{"compound": "Cr₂Fe₂C", "space_group": "P4/mmm, #123", "method": "PET-OMat-S (machine-learned potential)", "heat of formation [eV per atom]": 0.12}
{"compound": "HfSSe", "system": "free-standing 2D crystal, +3.2% uniaxial strain along a shortest lattice vector, other dimensions held", "method": "GGA-PBEsol", "hole eff. mass (directional harmonic avg.) [m0]": 0.195, "strain-induced change in total energy [meV per atom]": 8.863, "2D uniaxial stress σ (positive in tension) [N/m]": 2.299}